DFT results

compound & space group & system & theory & remark & DOS near EF (about ±0.4 eV) [states/eV per atom] \\
\hline
cubic Sc-Ni-Zn compound ScNi4Zn & F-43m, #216 & neutral vacancy on the nickel sublattice, periodic cell with 24 atoms & AM05 & - & 0.853 \\
orthorhombic Ta-Nb-W-Al compound TaNbWAl9 & Fmm2, #42 & substitutional silicon impurity at the aluminum site (next to 8 Al, 2 Nb, 1 Ta and 1 W), 1/27 substitution & GGA-PBEsol & - & 0.358 \\
hexagonal SrPt3Si2 (strontium platinum silicide) & P63/mmc, #194 & - & mBEEF & doubtful & 0.396 \\
In9Sn2Bi & P4/mmm & neutral Bi-on-Sn antisite, 24-atom cell & r2SCAN+D3(BJ)-ATM & doubtful: the cells may differ in a second way, such as a distortion that only some of them made, so their differences needn't come from the stated change & 0.468 \\
rhombohedral Sr-Mg-Ag-Zn compound SrMg4AgZn2 & R-3m, #166 & substitutional indium impurity at the silver site, 1/4 substitution & r2SCAN+D3(BJ)-ATM & - & 0.394 \\
monoclinic Sc3Rh7P4 (scandium rhodium phosphide) & C2/m, #12 & - & HSE06 hybrid DFT & - & 0.376 \\
orthorhombic BaTeSe & Imm2, #44 & neutral selenium antisite on the tellurium site (4-fold site), periodic cell with 36 atoms & r2SCAN+D4 & - & 0.166 \\
rhombohedral CaScS2 (calcium scandium sulfide) & R-3m, #166 & - & AM05 & - & 0.421 \\